{"compound": "gallium(III) antimonide-I", "system": "O in an interstitial position, at the lowest point of the migration energy curve", "method": "r2SCAN", "remark": "not checked against measurements", "relaxation volume ΔV_rel of the 0 charge state [Å3]": 14.5}